First-principles data

Task: estimate the B3LYP-D4/C-PCM with no outer waters result for Fe(NH2OH)2(H2O)4²⁺ (aq) (octahedral, quintet, ligand bound by 2 O on N, protonated at amine N ×2; ligand, in any protonation state: hydroxylamine).
Answer: distance from the most positive H to its bonded O atom 0.971 Å, zero-point energy 484.5 kJ/mol and coordination number of the Fe center 6

Q: What does harmonic transition-state theory on RPBE//rev-vdW-DF2 give for CH3C(C)CH* → CH3C(C)C* + H* on Ni(111)?
A: The log10 of the rate constant of the forward reaction in s⁻¹ at 200 °C is 5.3, the log10 of the rate constant of the forward reaction in s⁻¹ at 300 °C is 6.7, the log10 of the rate constant of the forward reaction in s⁻¹ at 400 °C is 7.7 and the lg(k_rev/s⁻¹) at 300 °C, site-normalised, unit coverages is 7.5.

Q: What does r2SCAN + a Boltzmann size-effect model give for α-diplatinum silicide ((100)-oriented single crystal, current in the (100) plane at 90° to [010], completely diffuse boundary scattering at the surfaces) (remark: not checked against measurements; its bulk resistivity comes from a calculation that missed its lab check)?
A: The resistivity at 295 K for a film thickness of 5 nm is 7.88 μΩ cm, the resistivity at 295 K for a film thickness of 10 nm is 6.07 μΩ cm and the resistivity at 295 K for a film thickness of 20 nm is 4.91 μΩ cm.

Task: estimate the DD-r2SCAN result for the Au_i defect in 4H-silicon carbide (lowest-energy structure taken separately for each charge) (remark: not checked against measurements).
Answer: relaxation volume in charge state +1 with the Fermi level at the valence band maximum 17.7 Å3, trace of the relaxation volume tensor for q = +1, EF at the CBM 18.2 Å3, rate of change of the formation energy with equibiaxial tensile strain in (001), charge +1, Fermi level at the top of the valence band -499 meV/%, lowest slope of formation energy vs. tensile strain among defect orientations, uniaxial stress along [100], charge +1, Fermi level at the valence band maximum -202 meV/% and formation energy change per unit tensile strain under [100] uniaxial stress, highest value over orientations, q = +1, EF at the valence band maximum -197 meV/%

Q: What does PBEsol on r2SCAN+rVV10 geometries give for a Pca2_1 ZrO2 (111) slab in vacuum (5 cation layers) (polar along c, each face carrying 1 × 2 F in place of 1 O per 46 Å²) (remark: not checked against measurements)?
A: The E_rel of the parent crystal (reference: bulk monoclinic P21/c) is 52.3 meV per cation.

Q: What does HSE06 hybrid DFT give for the (Al_Ga + V_Zn) complex in InGaZnO4 (IGZO) (space group P2/m) (Ga and Zn ordered in rows, charge -1, spin 1/2, about C1 symmetry, nucleus: Al with 5 O at 1.81 to 1.99 Å, part of the defect, 3.98 Å from the atom with the most spin) (remark: this charge is never the stable one)?
A: The aluminum-27 nuclear quadrupole coupling eQV_zz/h is 2.08 MHz, the electric field gradient asymmetry parameter is 0.88 and the N↑ − N↓ in the atom's Voronoi cell is 0.000 electrons.

Task: estimate the r2SCAN + transition-state theory with a kT/h prefactor result for O vacancy in the vicinity of the a-In3GaZn2O8/a-HfO2 interface (0.5 Å into the amorphous In3GaZn2O8 from interface 2, total charge +2, reaction: H in the O vacancy + H on a nearby anion → the vacancy + H2) (remark: one path at one site in one model; not checked against measurements).
Answer: common logarithm of the forward rate coefficient in s⁻¹, with zero-point correction, at 125 °C -1.1 and common logarithm of the forward rate coefficient in s⁻¹, with zero-point correction, at 400 °C 4.9

Task: estimate the scalar-relativistic ωB97M-V result for an isolated neutral Li–Re atom pair (most stable electronic state found, E = 0 for the dissociated atoms) (remark: not checked against measurements).
Answer: interaction energy ΔE_int at 0.4 Å 704.6 eV, interaction energy ΔE_int at 0.45 Å 505.1 eV, interaction energy ΔE_int at 0.5 Å 368.9 eV and interaction energy ΔE_int at 0.6 Å 207.4 eV

Q: What does PBEsol at r2SCAN's lattice give for the (Zn_Si + F_i) complex in diamond cubic silicon (charge state +1, C1 symmetry)?
A: The bond length r(F–Si) at the defect centre (64-site cell, one-point Brillouin-zone sampling) is 1.662 Å.

Q: What does scalar-relativistic ωB97M-V give for an isolated pair of neutral Lu and Pt atoms (lowest electronic state found, classical scattering by the repulsive part of the potential, by centre-of-mass energy) (remark: not checked against measurements)?
A: The cross section for momentum transfer at an energy of 100 eV is 5.14 Å², the cross section for momentum transfer at an energy of 300 eV is 3.50 Å², the cross section for momentum transfer at an energy of 1000 eV is 2.14 Å² and the cross section for momentum transfer at an energy of 3000 eV is 1.27 Å².

Q: What does RPBE-D3//r2SCAN+rVV10 give for NH3 on hydroxyl-covered monoclinic HfO2 (-111) with μ1-OH, bridging OH and H2O densities of 2.3, 2.3 and 2.3 nm⁻², respectively (associative (non-dissociative) adsorption at 0.76 nm⁻²) (remark: not checked against measurements)?
A: The adsorption energy, defined as E(adsorbate/surface) − E(surface) − E(free adsorbate) is -1.00 eV.

Q: What does LAK on r2SCAN geometries give for an O atom (bonded to 1 In, 1 Ga and 1 Zn; to 1 In, 2 Ga and 1 Zn without the defect; 3.85 Å from the defect) at interstitial H (charge -1; as a hydroxyl; nearest metals Ga at 2.5 Å, Ga at 2.6 Å, Ga at 2.6 Å, In at 2.9 Å and In at 2.9 Å) in a-In–Ga–Zn–O with cation ratio In:Ga:Zn = 2:3:1 (remark: such values missed their lab check; a learned potential made the glass; it may ionize in a larger cell; metals trap two of the electrons, and in HSE06 such forms are almost never as stable as charge +1; the sign means little, as η is near 1)?
A: The nuclear quadrupole coupling constant C_Q of ¹⁷O is -4.83 MHz.

Q: What does r2SCAN + T-matrix and Boltzmann transport give for P on As's site in zinc-blende GaAs (space group F-43m) (neutral, 1e20 defects/cm³, 300 K, relaxation-time approximation) (remark: this method missed its lab check)?
A: The frequency below which phonons carry 50% of the heat is 1.7 THz and the MFP below which phonons contribute 50% of the lattice thermal conductivity is 210 nm.

Task: estimate the r2SCAN-D4//PBE0-D3(BJ) result for the gas-phase reaction NbCl4Br → NbCl4 + Br (remark: not checked against measurements).
Answer: ΔH_diss(298 K) of the bond 239.2 kJ/mol

Q: What does PBE0-D3(BJ) give for the gas-phase reaction Mo((CH3)3CN)2(N(CH3)2)2 → MoH((CH3)3CN)2(N(CH3)2) + CH3NCH2 (remark: not checked against measurements)?
A: The reaction enthalpy ΔrH at T = 298 K is 162.1 kJ/mol and the molar reaction entropy at 298 K, 1 bar is 173 J/(mol K).

Q: What does HSE06 hybrid DFT give for a vacant Si site near the interface between a pseudomorphic Si0.75Ge0.25 layer and its Si(001) substrate (7.6 angstroms inside the Si0.75Ge0.25 from interface 1, at a site with 1 Ge and 3 Si bonds) (remark: one site in one model)?
A: The net spin moment of the cell at charge +2 is 0.00 μB and the shortest Si-Ge internuclear distance across the vacancy with the defect in charge state +2 is 3.50 Å.